## tungsten diffusing through bulk iridium
PBEsol results
remark: the same calculation in r2SCAN missed its lab check
Q (formation + migration): 5.16 eV

## W diffusion along the Σ13 (31-40)[0001] symmetric tilt grain boundary in hcp Ru
r2SCAN results
remark: this method missed its lab check
Q along [0001] (formation + migration): 3.02 eV
Q along [5$\bar{7}$20] (formation + migration): 3.08 eV

## hydrogen diffusing through bulk copper
r²SCAN+rVV10 results
remark: the same calculation in r2SCAN missed its lab check
Q (formation + migration): 0.38 eV

## O diffusion in fcc Ag (bulk)
r2SCAN results
remark: this method missed its lab check
Q (formation + migration): 0.47 eV